Computed values

According to DFT-LDA, a neutral N vacancy (V(N)) (site 1 of 6) in Ga5AlN6 (space group Cm, #8) (36-atom simulation cell, with respect to the elemental phases) (remark: doubtful: it includes the strain energy of another functional's geometry) has a defect formation enthalpy ΔHf of 5.4 eV.